{"compound": "Ti₂CrWMn₂", "space_group": "P4mm", "system": "superlattice with a 1 + 1 repeat", "method": "HSE06", "formation energy [eV per atom]": 0.6}
{"compound": "VMoMnGe", "space_group": "F4̄3m", "method": "r2SCAN", "remark": "not the ground state; doubtful: it includes the strain energy of another functional's geometry", "formation energy [eV per atom]": -0.1}
{"compound": "ordered Ba₀.₅Ca₀.₅Ag₂", "space_group": "Pmmm", "system": "superlattice with a 1 + 1 repeat", "method": "MS2", "computed band gap [eV]": 0.0}
{"compound": "SbAs₅", "space_group": "Cm", "method": "PBEsol", "formation energy [eV per atom]": 0.0}
{"compound": "ordered HgSn₀.₅Ge₀.₅AsP", "space_group": "C2", "system": "superlattice with a 1 + 1 repeat", "method": "SG4", "volume [Å³ per atom]": 25}
{"compound": "HfSb2", "space_group": "P4/nmm", "method": "PBEsol", "bulk modulus [GPa]": 96}
{"compound": "RuCoCuGa", "space_group": "P4mm", "method": "vdW-DF-cx", "net magnetic moment [μB per atom]": 0.4}
{"compound": "SrMg₂AsP", "space_group": "Cmmm", "system": "superlattice with a 1 + 1 repeat", "method": "LDA", "remark": "doubtful: it includes the strain energy of another functional's geometry", "formation energy [eV per atom]": -0.9}
{"compound": "SnGe4C", "space_group": "Cm", "method": "PBEsol", "volume [Å³ per atom]": 20}
{"compound": "K6OSeS", "space_group": "P3m1", "system": "1 + 1 superlattice", "method": "AM05", "mean electron effective mass [electron masses]": 0.32}
{"compound": "Cr₂Rh", "space_group": "Fd3̄m", "method": "PBEsol", "volume [Å³ per atom]": 12}
{"compound": "ordered Y₂Al₀.₅Ga₀.₅Sn₂", "space_group": "Pmmn", "system": "superlattice with a 2 + 2 repeat", "method": "PBEsol", "density of states within about 0.4 eV of the Fermi level [states/eV per atom]": 0.498}
{"compound": "Ti₅V", "space_group": "P6̄2m", "method": "SevenNet-0 (machine-learned potential)", "volume [Å³ per atom]": 17}
{"compound": "ordered ZnS₀.₅Se₀.₅", "space_group": "I4̄2d", "method": "evGW@r2SCAN", "computed band gap [eV]": 3.4}
{"compound": "Rb₂Pb₂AsBi", "space_group": "P3m1", "method": "PET-MAD-S 1.6 (machine-learned potential)", "volume [Å³ per atom]": 39}
{"compound": "Zr8FeNiCo2", "space_group": "P4212", "system": "2 + 2 superlattice", "method": "MACE-MPA-0 (machine-learned potential)", "bulk modulus [GPa]": 119}